Calculated properties

## orthorhombic ZrAu4Al2 in Pnma
r²SCAN results
volume: 17.9 Å³ per atom